* hydroxylated (-111) face of monoclinic-phase HfO2 bearing 2.3 terminal and 2.3 bridging OH groups per square nanometer, surface Hf atom (bonded to 6 O, and to O of the adsorbate; 1.9 Å below the adsorbate-free surface's top heavy atom) beside the adsorbed product of the step O-Hf(NEt2)3* + H2O → O-Hf(NEt2)2(OH)* + HNEt2 (earlier: Hf(NEt2)4 binds at O-H and loses NEt2 as HNEt2), coverage 0.76 per nm²: r²SCAN+rVV10 (remark: the product may have lower forms) length of the shortest hafnium–oxygen bond 2.04 Å, d_max(Hf–O) 2.26 Å, length of the Hf-O bond to the adsorbed species 2.19 Å
* hydroxylated α-Al2O3(0001) (15.3 bridging OH/nm²), Hf atom (bonded to 4 O, and to O of the surface) of intact adsorbed Hf(OiPr)4, coverage 0.73 per nm²: r²SCAN+rVV10 length of the shortest hafnium–oxygen bond 1.93 Å, d_max(Hf–O) 2.01 Å, r(Hf_ads–O_surf) 2.29 Å, height above the topmost non-hydrogen atom of the adsorbate-free surface 2.5 Å
* α-cristobalite SiO2(101) with 4.9 single silanols per nm², Hf atom (in Cl3H2HfO3Si; bonded to 3 O, and to 2 O of the surface) of the adsorbed product of the step Hf-O-H* + SiCl4 → Hf-O-SiCl3* + HCl (earlier: HfCl4 binds at O-H and loses Cl as HCl, then H2O replaces the grafted group's Cl with OH, releasing HCl (three times)), coverage 0.61 per nm²: r²SCAN+rVV10 (remark: the product may have lower forms) length of the shortest hafnium–oxygen bond 1.97 Å, d_max(Hf–O) 2.01 Å, shortest Hf–O bond length to the surface 1.93 Å, longest Hf–O bond length to the surface 2.35 Å, height above the topmost non-hydrogen atom of the adsorbate-free surface 1.1 Å
* pristine Ru(0001), Hf atom (bonded to 4 O, and to Ru of the surface) of intact adsorbed Hf(OMe)4, coverage 0.99 per nm²: r²SCAN+rVV10 length of the shortest hafnium–oxygen bond 1.92 Å, d_max(Hf–O) 2.11 Å, r(Hf_ads–Ru_surf) 2.60 Å, height above the topmost non-hydrogen atom of the adsorbate-free surface 2.3 Å
* Si3N4(0001) (β phase, NH2: 6.0 nm⁻², NH: 6.0 nm⁻²), Hf atom (bonded to 4 O, and to N of the surface) of intact adsorbed Hf(OEt)4, coverage 0.67 per nm²: r²SCAN+rVV10 length of the shortest hafnium–oxygen bond 1.93 Å, d_max(Hf–O) 2.00 Å, r(Hf_ads–N_surf) 2.35 Å, height above the topmost non-hydrogen atom of the adsorbate-free surface 2.3 Å